First-principles data

| crystal | symmetry | case | method | remark | substitutional energy [eV] |
|---|---|---|---|---|---|
| Hf2Ni3Cu4 | C2/m | point defect Sc_Hf, 1 out of 8 | r²SCAN | - | -0.04 |
| In4N2AsSb | Pmm2 | point defect P_As, 1 out of 4 | r²SCAN | - | -0.15 |
| BaInSb | Pnma | point defect Ge_Sb, 1 out of 8 | HSE06 | doubtful: it includes the strain energy of another functional's geometry | 1.02 |
| ordered MoSe0.75Te1.25 | Pm | point defect S_Se (site 1 of 3), 1 out of 6 | rev-vdW-DF2 | - | -0.40 |
| AgCuHgSiS4 | I-4 | point defect Cl_S, 1 out of 16 | PET-OMat-S+D3(BJ) (machine-learned potential) | - | 0.15 |
| LaFeCN | P4/nmm | point defect Mn_Fe, 1 out of 8 | r2SCAN+rVV10 | doubtful: the cells may be in different spin or electronic states, so their differences needn't come from the stated change | -2.08 |
| beta1-Cu3Al | - | point defect Ge_Al, 1 out of 8 | OFR2 | doubtful: it includes the strain energy of another functional's geometry | 0.95 |
| Cu3AsS4 | I-42m | Si substituting for As, 1 in 4 | PET-MAD-S 1.6 (machine-learned potential) | - | -2.13 |
| Ca2MgAu3Al4 | C222 | point defect Sn_Al (site 3 of 3), 1 out of 12 | PBEsol | doubtful: it relaxed to a cell whose proportions differ from the given one's by over 8% | -0.30 |
| zinc blende cadmium(II) sulfide | - | point defect Ge_S, 1 out of 16 | r²SCAN | - | 4.20 |
| TaNb2WS8 | P-6m2 | point defect Se_S (site 3 of 4), 1 out of 32 | optB88-vdW | doubtful: it includes the strain energy of another functional's geometry | 0.68 |
| beta-MgMoO4 | C2/m | Sn substituting for Mo (site 2 of 2), 1 in 4 | r²SCAN | - | 7.41 |
| TiW | R3 | point defect Nb_Ti (12-fold site), 1 out of 16 | HSE06 | - | 0.31 |
| HfZrSn | P4/nmm | Ga substituting for Sn, 1 in 8 | r²SCAN | - | 0.11 |
| Ta4FeP | P4/mcc | point defect Nb_Ta, 1 out of 16 | HSE06 | - | 0.03 |
| ordered Hg0.5Zn0.5O | I-42d | point defect In_Hg, 1 out of 8 | BEEF-vdW | - | -2.94 |
| inverse spinel dicobalt titanate | Imma | point defect Zr_Ti, 1 out of 4 | PBEsol | not the ground state | -0.35 |
| Hf2TaAu | P4/mmm | point defect Mo_Ta, 1 out of 8 | SevenNet-0 (machine-learned potential) | - | -0.64 |
| Ti2FePt | P4/mmm | point defect Sc_Ti, 1 out of 16 | PBEsol | - | 0.13 |
| CaMo6Se8 | R-3 | P substituting for Se (next to 1 Ca and 3 Mo), 1 in 16 | PBEsol | - | 1.10 |
| Ta2WAl | P4/mmm | point defect Zn_Al, 1 out of 8 | HSE06 | - | 0.56 |
| FeIr7 | I4/mmm | point defect Co_Fe, 1 out of 4 | TM | doubtful: it includes the strain energy of another functional's geometry | 0.38 |
| chalcopyrite cadmium germanium diarsenide | - | point defect Sb_Ge, 1 out of 10 | rev-vdW-DF2 | - | 0.94 |
| Ag9Ga2Sn | P4/mmm | point defect Cd_Ag (site 2 of 4), 1 out of 18 | TM | doubtful: the cell isn't fully relaxed | 0.06 |
| PdZnIn4 | P4/mmm | point defect Tl_In, 1 out of 16 | PET-MAD-S 1.6 (machine-learned potential) | - | 0.48 |
| ScRh3C | Pm-3m | point defect Mg_Sc, 1 out of 8 | r2SCAN+D3(BJ)-ATM | doubtful | 1.25 |
| Cu4Zn4Al | I4/mmm | point defect Au_Zn, 1 out of 12 | LDA | doubtful: it includes the strain energy of another functional's geometry | -0.26 |
| Sn3Ge3Se2Te4 | P1 | point defect Sb_Ge (site 3 of 3), 1 out of 6 | PET-OMAD-S (machine-learned potential) | doubtful: it includes the strain energy of another functional's geometry | 0.30 |
| Ta4W3 | R-3m | Zr substituting for Ta (next to 4 Ta and 4 W), 1 in 16 | AM05 | doubtful: it includes the strain energy of another functional's geometry | 0.74 |
| Hf2TaS5Te | P1 | point defect Se_S (site 2 of 5), 1 out of 20 | PET-OMat-S (machine-learned potential) | doubtful: it includes the strain energy of another functional's geometry | 0.42 |
| Cu2CdO4 | I41/a | point defect Hg_Cd, 1 out of 4 | WC | doubtful: it includes the strain energy of another functional's geometry | 1.41 |
| Nb3SnS6 | P6322 | vanadium at the Nb position (site 2 of 2), 1 out of 12 | r²SCAN | - | 0.83 |